DFT results

At the GGA-PBEsol level, SnSi3CGe3 in Pmm2 (-3.6% biaxial strain in the (001) plane) shows a density of states within about 0.2 eV of the Fermi energy of 0.234 states/eV per atom, a strain energy E_s of 23.40 meV atom⁻¹ and a mean in-plane stress σ_∥ (positive = tensile) of -5.601 GPa.
At the rVV10 level, Pb2Sn2Se3Te3 in Cm shows a ⟨d_NN⟩ (Sn site, 5-fold coordination) of 2.946 Å.